According to DFT-PBEsol, Rb5TlC2O6F2 in No. 6 (remark: without LO-TO splitting) has an ω_max(Γ) of 1421 1/cm.